r2SCAN predicts that Nb_Ti in Ti2CrCo (Fm-3m) (1/16 substitution) (remark: doubtful) has a cell length a of 6.032 Å, an average distance from the impurity site to the 8 nearest atoms of 2.642 Å and a change in cell volume per atom of 0.446 %.

r2SCAN predicts that Ta2Rh3 (Fdd2) has a cell length a of 9.436 Å, a lattice constant b of 13.17 Å and a c-axis lattice parameter of 4.959 Å.

r2SCAN gives La2VIr4Si3 (P-4m2) a cell length a of 4.167 Å and a c-axis lattice parameter of 10.21 Å.

r2SCAN predicts that Br_O (site 1 of 3) in a sheet of AsO2 (1/16 substitution) has a cell length a of 4.867 Å, a lattice constant b of 7.924 Å, a distance between the outermost atomic planes of 7.834 Å, an average distance from the impurity site to the 2 nearest atoms of 3.044 Å and a per-atom area change ΔA/A0 of 0.259 %.

r2SCAN predicts that Ti substituting for Al in CuAlTe2 (I-42d) (1 in 8) has a cell length a of 6.040 Å, a c-axis lattice parameter of 12.07 Å, an average distance from the impurity site to the 4 nearest atoms of 2.699 Å and a change in cell volume per atom of 0.466 %.

r2SCAN predicts that Hf2Zr5TaON7 (P1) (far configuration) has a cell length a of 6.274 Å, a lattice constant b of 6.332 Å, a c-axis lattice parameter of 9.974 Å and a shortest O···O pair distance d_min of 4.176 Å.

rev-vdW-DF2 gives Ga_Te (site 1 of 3) in alpha-As2Te3 (1/18 substitution) a cell length a of 13.34 Å, a lattice constant b of 4.112 Å, a c-axis lattice parameter of 10.30 Å, an average distance from the impurity site to the 3 nearest atoms of 2.664 Å and a change in cell volume per atom of -3.697 %.

r2SCAN gives Hf2Zr2CN3 (P3m1) a cell length a of 3.184 Å and a c-axis lattice parameter of 10.97 Å.

r2SCAN predicts that W_Ga in GaAs (1/16 substitution) has a cell length a of 5.676 Å, an average distance from the impurity site to the 4 nearest atoms of 2.439 Å and a change in cell volume per atom of 0.496 %.

PBEsol predicts that P_Te in MnZn3Te4 (P-42m) (1/16 substitution) has a cell length a of 6.019 Å, a c-axis lattice parameter of 6.087 Å, an average distance from the impurity site to the 4 nearest atoms of 2.326 Å and a change in cell volume per atom of -2.606 %.

r2SCAN predicts that Li4IrO5 (I4/m) has a cell length a of 6.592 Å and a c-axis lattice parameter of 3.913 Å.

r2SCAN gives Ta_Zr in ZrCu2Sn (P63/mmc) (1/8 substitution) a cell length a of 4.290 Å, a c-axis lattice parameter of 8.383 Å, an average distance from the impurity site to the 14 nearest atoms of 2.969 Å and a change in cell volume per atom of -0.829 %.

r2SCAN gives Ti_Y (site 2 of 4) in Y6PdNi (Pmc21) (1/24 substitution) (remark: doubtful: the cells may be in different spin or electronic states, so their differences needn't come from the stated change) a cell length a of 9.761 Å, a lattice constant b of 6.383 Å, a c-axis lattice parameter of 6.938 Å, an average distance from the impurity site to the 2 nearest atoms of 2.653 Å and a change in cell volume per atom of -1.151 %.

r2SCAN predicts that La5Ag2Zn (I4/mcm) has a cell length a of 8.652 Å and a c-axis lattice parameter of 12.48 Å.

r2SCAN predicts that Ga_B in Ba2MgB2O6 (R-3m) (1/8 substitution) has a cell length a of 5.423 Å, a c-axis lattice parameter of 16.53 Å, an average distance from the impurity site to the 3 nearest atoms of 1.747 Å and a change in cell volume per atom of 2.446 %.

r2SCAN predicts that La substituting for Sc (next to 10 Cu and 8 Ni) in Sc2Ni5Cu5 (Pmmm) (1 in 4) has a cell length a of 3.938 Å, a lattice constant b of 4.865 Å, a c-axis lattice parameter of 8.397 Å, an average distance from the impurity site to the 18 nearest atoms of 3.078 Å and a change in cell volume per atom of 3.123 %.

r2SCAN gives Fe_Si in 3C-SiC (F-43m) (1/27 substitution) a cell length a of 4.358 Å, an average distance from the impurity site to the 4 nearest atoms of 1.898 Å and a change in cell volume per atom of 0.119 %.

r2SCAN predicts that Mg3Cd3Hg9PTe14 (Cm) has a cell length a of 7.963 Å, a lattice constant b of 13.79 Å and a c-axis lattice parameter of 18.90 Å.

r2SCAN predicts that Sc4SnSe3 (Cmmm) has a cell length a of 7.931 Å, a lattice constant b of 11.17 Å, a c-axis lattice parameter of 3.919 Å, a crystal density of 5.121 g cm⁻³, an avg. NN distance rNN of 2.772 Å and an average distance from Se to its 6 nearest neighbors of 2.778 Å.

r2SCAN gives SnGe4S2Te3 (Cm) a cell length a of 7.748 Å, a lattice constant b of 4.096 Å and a c-axis lattice parameter of 16.61 Å.

r2SCAN predicts that Mg substituting for In in AgInSe2 (R-3m) (1 in 7) has a cell length a of 3.957 Å, a c-axis lattice parameter of 19.74 Å, an average distance from the impurity site to the 6 nearest atoms of 2.776 Å and a change in cell volume per atom of -1.099 %.

r2SCAN predicts that Ti2NbRu6Al3 (C2/m) has a cell length a of 7.452 Å, a lattice constant b of 12.91 Å and a c-axis lattice parameter of 4.305 Å.

PBEsol gives Fe substituting for Cr (site 3 of 3) in Cr5MnRh6 (Cmmm) (1 in 15) (remark: not the ground state; doubtful) a cell length a of 3.726 Å, a lattice constant b of 11.25 Å, a c-axis lattice parameter of 7.221 Å, an average distance from the impurity site to the 12 nearest atoms of 2.624 Å and a change in cell volume per atom of -0.206 %.

r2SCAN predicts that TiNb2Cu (P4mm) has a cell length a of 3.289 Å and a c-axis lattice parameter of 5.979 Å.

PBEsol gives Cd_Ti in Ba2TiNbO6 (Fm-3m) (1/4 substitution) a cell length a of 8.129 Å, an average distance from the impurity site to the 6 nearest atoms of 2.176 Å and a change in cell volume per atom of 3.135 %.

r2SCAN predicts that LaRhGa6 (P4/mmm) has a cell length a of 4.309 Å and a c-axis lattice parameter of 8.056 Å.

r2SCAN gives Mg substituting for Al in B2 IrAl (Pm-3m) (1 in 16) a cell length a of 2.996 Å, an average distance from the impurity site to the 8 nearest atoms of 2.635 Å and a change in cell volume per atom of 0.268 %.

HSE06 predicts that ilmenite ZnSnO3 has a cell length a of 5.293 Å, a c-axis lattice parameter of 14.12 Å, a crystal density of 6.750 g cm⁻³, an avg. NN distance rNN of 2.033 Å and a shortest nearest-neighbor distance of 2.033 Å. Experimentally, ZnSnO3 (R-3) has a = 5.284, c = 14.091 Å (ilmenite, powder X-ray diffraction).

r2SCAN gives In4Ga3Te6Se (P-1) a cell length a of 4.310 Å, a lattice constant b of 9.476 Å and a c-axis lattice parameter of 10.42 Å.

r2SCAN gives rock-salt YSb (Fm-3m) a cell length a of 6.212 Å, a crystal density of 5.837 g cm⁻³, an avg. NN distance rNN of 3.106 Å and a shortest nearest-neighbor distance of 3.106 Å. As measured, YSb (Fm-3m) has a = 6.165 Å (NaCl type) and a density of 5.97 g/cm³ (cubic).

r2SCAN predicts that tetragonal SrHfO3 (I4/mcm) has a cell length a of 5.743 Å and a c-axis lattice parameter of 8.294 Å.

HSE06 gives Rb4BeP2 (R-3m) a cell length a of 5.833 Å, a c-axis lattice parameter of 25.90 Å, a crystal density of 2.695 g cm⁻³, an avg. NN distance rNN of 2.826 Å and a shortest nearest-neighbor distance of 1.990 Å.